{"formula": "Ca2Ga6La (10-10)", "sg": "#191", "case": "19.1 Å slab", "xc": "HSEsol", "calculated E_g [eV]": 0.00}
{"formula": "Hf4NbN4", "sg": "I4/m", "case": "(001) surface, 9.1 Å film", "xc": "HSEsol", "calculated E_g [eV]": 0.00}